DFT results

OsAl in Pm-3m, dissolved Ni, rich limits set by the pure elements or spontaneous vacancies, ignoring other compounds by PBEsol on r²SCAN geometries (remark: the same calculation in r2SCAN missed its lab check; this route is in doubt) → equilibrium activation energy Q for diffusion via Os vacancies in the Os-rich limit, measured from its lowest-energy site 4.36 eV, Q (V_Al mechanism, equilibrium, Os-rich, from the most stable site) 7.30 eV, Q (V_Os mechanism, equilibrium, Al-rich, from the most stable site) 3.66 eV, equilibrium activation energy Q for diffusion via Al vacancies in the Al-rich limit, measured from its lowest-energy site 9.42 eV
free-standing rutile (P42/mnm) SnO₂(110) slab with 6 cation layers, p(2×1), clean surfaces, 1 Ti on Sn sites per 43 Å², dopants one cation layer below the surface by LDA on r²SCAN+rVV10 geometries (remark: not checked against measurements) → solution energy (taking up rutile TiO2 and giving off rutile SnO2) 0.370 eV per Ti, change in vacuum-level discontinuity on dopant incorporation (surface near the dopants minus remote surface) 0.15 eV